First-principles data

Formula & Case & Theory & Mean d(La–O_CO) [angstrom] & La–O(H) bond length (avg.) [angstrom] & Mean bond length ⟨La–O_w⟩ [angstrom] & Number of solute–outer water hydrogen bonds with the solute as donor & Number of hydrogen bonds accepted from outer-sphere water molecules \\
\hline
aqueous [La(C5H7O2)(OH)(H2O)5]⁺ & dodecahedral, singlet, ligand bound by 2 carbonyl O; ligand, in any protonation state: acetylacetonate & B3LYP-D4/C-PCM with 12 explicit outer waters & 2.538 & 2.447 & 2.699 & 9 & 8 \\